Computed values

BaAlAu2Zn (I-4m2) | HSE06 | V/N: 23.3 Å³/atom
Ti2HfIn (Cmmm) | PBEsol | V/N: 18.9 Å³/atom
tetragonal Ag₂ZnSe₄ (#88) | r2SCAN (remark: without LO-TO splitting) | top zone-centre optical mode: 235 cm-1
hexagonal Y₂Pt₂Te (#187) | r2SCAN | formation enthalpy: -1.28 eV per atom